Computed values

When the etch step *TiF + HCl(g) → *TiF-Cl + H (on 1 F) (HCl splitting its H-Cl bond) on fluorinated rutile TiO2(110) surface with 5.2 terminal and 5.2 bridging F atoms per nm² (1.15 nm² surface cell) is calculated with r²SCAN+rVV10 (remark: sensitive to the slab's thickness; the surface is metastable, as it has a lower form), the new titanium–chlorine bond length in the product is 2.42 Å.